Within PBEsol on HSE06 geometries, manganese substituting for aluminum (Mn_Al) in wurtzite AlN in P63mc (charge -1, spin 5/2, about C3v symmetry, nucleus: Al with 4 N at 1.84 to 1.91 Å, 3.12 Å from the atom with the most spin, mean of 6 alike) (remark: the isotropic part lacks core polarization) is found to have an a_iso(²⁷Al) of 3.78 MHz and a b(²⁷Al) = (A∥ − A_iso)/2 of 0.58 MHz.